Simulation summary

1. Ni2Si (Pnma), P on Si's site near Si on Ni's site, replacing one 4c Ni atom whose nearest neighbor is Si at 2.29 Å: RPBE (remark: not checked against measurements) formation energy relative to that of P on Ni's site, at the 4c Ni site whose nearest neighbor is Si at 2.29 Å -0.26 eV